{"compound": "alpha-AlF3(11-20)", "system": "reaction AlI2* + F* + SiI4(g) → AlI3* + SiFI3(g) at a top Al atom (originally bonded to 5 F), A = 1.39 nm² per surface cell", "method": "rev-vdW-DF2//r2SCAN+rVV10", "remark": "not checked against measurements; a state may be metastable", "reaction energy of the ligand's uptake [eV]": 0.75}
{"compound": "GaF3(01-12) with one added GaF3 unit", "system": "reaction GaI2* + F* + HI(g) → GaI3* + HF(g) at the added Ga atom (originally bonded to 6 F), 2.01 nm² cell", "method": "HSE06-D3(BJ)//r2SCAN+rVV10", "remark": "not checked against measurements; a state may be metastable", "reaction energy of the ligand's uptake [eV]": -0.28}
{"compound": "(100) facet of HfF4", "system": "reaction Hf(THF)* + THF(g) → Hf(THF)2* at a top Hf atom (originally bonded to 6 F), A = 1.52 nm² per surface cell", "method": "ωB97M-V//r2SCAN+rVV10", "remark": "not checked against measurements", "reaction energy of the ligand's uptake [eV]": -1.12}
{"compound": "fluorinated alpha-Al2O3(0001), 10.2 F/nm²", "system": "reaction Al(THF)* + THF(g) → Al(THF)2* at a top Al atom (originally bonded to 3 F and 3 O), on a reconstructed surface, cell area 1.37 nm²", "method": "RPBE//r2SCAN+rVV10", "remark": "not checked against measurements; a state may be metastable; the surface has many rebuilt forms, and lower ones may exist", "reaction energy of the ligand's uptake [eV]": 0.88}
{"compound": "LiF(100)", "system": "reaction Li* + F* + Htfac(g) → Li(tfac)* + HF(g) (tfac = trifluoroacetylacetonate) at a top Li atom (originally bonded to 5 F), 1.18 nm² cell", "method": "RPBE//r2SCAN+rVV10", "remark": "not checked against measurements", "reaction energy of the ligand's uptake [eV]": 1.25}
{"compound": "hexacoordinate site on the (100) face of ScF3", "system": "reaction Sc* + TMEDA(g) → Sc(TMEDA)* (TMEDA = tetramethylethylenediamine) at a top Sc atom (originally bonded to 6 F), A = 1.62 nm² per surface cell", "method": "RPBE//r2SCAN+rVV10", "remark": "not checked against measurements", "reaction energy of the ligand's uptake [eV]": -0.56}
{"compound": "surface-fluorinated monoclinic HfO2(-111) (F coverage: 18.3 atoms/nm²)", "system": "reaction HfH2* + F* + SiH4(g) → HfH3* + SiH3F(g) at a top Hf atom (originally bonded to 6 F; already out on the surface, 6.3 Å from its lattice site), on a reconstructed surface, cell area 1.31 nm²", "method": "rev-vdW-DF2//r2SCAN+rVV10", "remark": "not checked against measurements; includes a rearrangement of the surface; the surface has many rebuilt forms, and lower ones may exist; the surface is metastable, as it has a lower form", "reaction energy of the ligand's uptake [eV]": 0.52}
{"compound": "(10-14) facet of MnCl2", "system": "reaction Mn(NMe2)* + Cl* + HNMe2(g) → Mn(NMe2)2* + HCl(g) at a top Mn atom (originally bonded to 5 Cl), A = 1.58 nm² per surface cell", "method": "HSE06-D3(BJ)//r2SCAN+rVV10", "remark": "not checked against measurements", "reaction energy of the ligand's uptake [eV]": 1.24}